* surface reaction CH₂CCH(ads) + O(ads) → CHCCH(ads) + OH(ads) on Mo(321): optB88-vdW//rev-vdW-DF2 (remark: not checked against measurements) reaction energy (each species adsorbed separately) 0.39 eV
* O₂* → 2 O* on O-precovered Rh(211) (16.9 O/nm²), 1.07 nm² cell: optB88-vdW//rev-vdW-DF2 (remark: not checked against measurements; the surface itself rearranges; the layer rearranges into a higher form than its reference, and a lower one may exist; an adsorbed state may be short-lived; the layer has a lower arrangement that the search missed; may include a further rebuilding of the surface; the layer is metastable; the products may have a lower form, or attract) reaction energy (each species adsorbed separately) -0.34 eV
* MoONCl* + H* → MoON* + HCl* on the Mo/N-terminated β-Mo₂N(001) surface: optB88-vdW//rev-vdW-DF2 (remark: this method puts whole depositions too far uphill) reaction energy (each species adsorbed separately) 2.30 eV
* otherwise H-covered Si(001)-2×1 with unrebonded SB steps, reaction PH2* + H* → PH* + H2(g) (elimination from an adsorbed fragment; the group's H leaves with the other site's H, and its P atom bonds to that site) at two neighbouring atoms of a step's edge (Si-PH2 and Si-H), 4.73 nm² cell: r2SCAN+rVV10 (remark: not checked against measurements) reaction energy (to the separated products) 1.20 eV, reaction energy (to the adsorbed products, before desorption) 1.15 eV, desorption energy of the gaseous product 0.06 eV
* transfer of an hfac ligand from adsorbed AlH(hfac) to the Ru(0001) surface to leave adsorbed AlH, hfac: hexafluoroacetylacetonate: RPBE//rev-vdW-DF2 (remark: this method puts whole depositions too far uphill) reaction energy (each species adsorbed separately) 1.05 eV
* non-crystalline SiO₂ with 4.1 surface OH groups per square nanometer, reaction OH* + Si(nBu)(OH)3 → C4H11O3Si* + H2O (Si(nBu)(OH)3 = butyltrihydroxysilane), 1.45 nm² cell: rev-vdW-DF2//r2SCAN+rVV10 (remark: not checked against measurements; one patch of a glass that a learned potential made; the reference surface relaxed to a lower form; the slab has a lower form) reaction energy (from the separated reactants to the adsorbed products) -0.78 eV, reaction energy (from the separated reactants to the separated products) -0.57 eV, desorption energy of the gaseous product 0.21 eV
* surface reaction SiICH₃_ads → CH₃_ads + SiI_ads on C54 TiSi₂(111), Si termination: optB88-vdW//rev-vdW-DF2 (remark: not checked against measurements) reaction energy (each species adsorbed separately) 0.48 eV
* Ti(NH₃)Cl(a) → TiCl(a) + NH₃(a), TiN(100), N/Ti termination: RPBE//rev-vdW-DF2 (remark: this method puts whole depositions too far uphill) reaction energy (each species adsorbed separately) 0.43 eV
* step in which adsorbed Ta(CH₃)₃Cl₂ and adsorbed AlI₂ react to give adsorbed Ta(CH₃)₃Cl and adsorbed AlClI₂ on Al-terminated Al₃Ta(110): RPBE//rev-vdW-DF2 (remark: this method puts whole depositions too far uphill; an adsorbed state has a lower form, perhaps behind a barrier) reaction energy (each species adsorbed separately) -1.33 eV
* Co(CH₂CHCH₂)(CO)₂(a) → Co(CO)₂(a) + CH₂CHCH₂(a), CoSi(100), Co/Si termination: rev-vdW-DF2 (remark: this method puts whole depositions too far uphill) reaction energy (each species adsorbed separately) -0.33 eV
* amorphous Si₃N₄ film surface with NH₂ and NH site densities of 4.3 and 4.3 nm⁻², respectively, reaction N-H* + Mo(MeCp)(CO)2(NO) → N-Mo(CO)2(NO)* + MeCpH (Mo(MeCp)(CO)2(NO) = dicarbonyl(methylcyclopentadienyl)(nitrosyl)molybdenum) at a full inhibitor layer of acetylacetone (enol) (bound by Hacac + NH2* → C5H7O2* + NH3; 3.4 per nm²), less one molecule per cell,, 1.16 nm² cell: HSE06-D3(BJ)//r2SCAN+rVV10 (remark: not checked against measurements; its edge-sharing tetrahedra may be unusually reactive; one patch of a glass that a learned potential made; the separated products may be too high; the slab has a lower form) reaction energy (from the separated reactants to the separated products) 1.93 eV
* *SiF(CH₃)₃ → *Si(CH₃)₃ + *F over Ir(111): rev-vdW-DF2 (remark: not checked against measurements) reaction energy (each species adsorbed separately) 0.64 eV
* cyclo[C(CH₃)(SiH₂)CHCHCHCH](ad) → CH3C5H4(ad) + SiH₂(ad) on PtSi(011) (Si-terminated, axes b < a < c): rev-vdW-DF2 (remark: not checked against measurements) reaction energy (each species adsorbed separately) 0.33 eV
* *NH₃ → *NH₂ + *H on the Co/Si-terminated CoSi₂(110) facet: rev-vdW-DF2 (remark: not checked against measurements) reaction energy (each species adsorbed separately) -0.27 eV
* Al(CH₂CHCH₂)I₂(a) → AlI₂(a) + CH₂CHCH₂(a), NiAl(110), Al/Ni termination: RPBE//rev-vdW-DF2 (remark: this method puts whole depositions too far uphill; a bond is so stretched that an adsorbate may be little more than its pieces) reaction energy (each species adsorbed separately) 0.24 eV
* AlCl₂ + CuCl → AlCl₃ + Cu reaction with all species adsorbed on Al-terminated θ-CuAl₂(001): RPBE//rev-vdW-DF2 (remark: this method puts whole depositions too far uphill; the surface itself rearranges) reaction energy (each species adsorbed separately) 0.05 eV
* the reaction WO(Cp)* → WO* + (Cp)* on W(110): r2SCAN+rVV10//rev-vdW-DF2 (remark: this method puts whole depositions too far uphill) reaction energy (each species adsorbed separately) 0.35 eV
* SiClI₃* → SiI₃* + Cl* on the Si-terminated tetragonal MoSi₂(112) surface: optB88-vdW//rev-vdW-DF2 (remark: not checked against measurements; an adsorbate has partly split) reaction energy (each species adsorbed separately) -0.38 eV
* CH₂CC* → CH₂C* + C* on Al-terminated Al₃Ti(110): rev-vdW-DF2 (remark: not checked against measurements) reaction energy (each species adsorbed separately) 0.49 eV
* surface reaction CHCHCHO(ads) + O(ads) → CCHCHO(ads) + OH(ads) on Cu(111): rev-vdW-DF2 (remark: not checked against measurements) reaction energy (each species adsorbed separately) -0.21 eV
* the reaction CH3CH* → CH3* + CH* on Si-terminated MnP-type RhSi(011) (axes b < a < c): r2SCAN+rVV10//rev-vdW-DF2 (remark: not checked against measurements) reaction energy (each species adsorbed separately) 0.26 eV
* Al–Cl bond cleavage (Al(Me-amd)Cl* → Al(Me-amd)* + Cl*) on the Al/Sc termination of Al₃Sc(111), Me-amd: N,N'-dimethylacetamidinate: optB88-vdW//rev-vdW-DF2 (remark: this method puts whole depositions too far uphill) reaction energy (each species adsorbed separately) 0.23 eV
* Si0.5Ge0.5(100)-(2×1), with one H on each dimer atom, etch step (*Ge)(*GeH)(*Si)SiH + F2(g) → (*Ge)(*Si)SiHF + *GeHF (F2 breaking the Si-Ge dimer bond), at a site where one Si atom starts bonded to H at 1.49, Si at 2.36, Ge at 2.40, Ge at 2.45 Å, 1.22 nm² cell: RPBE//r2SCAN+rVV10 (remark: not checked against measurements; one random arrangement of the alloy) reaction energy (from the separated reactants to the product) -6.24 eV, reaction energy (from the separated reactants to the product, at the best site found) -6.36 eV
* reaction Hdmap* → dmap* + H* on Ni/Si-terminated NiSi(111), Hdmap: 1-dimethylamino-2-propanol, dmap: 1-dimethylamino-2-propoxide: RPBE//rev-vdW-DF2 (remark: not checked against measurements) reaction energy (each species adsorbed separately) -1.21 eV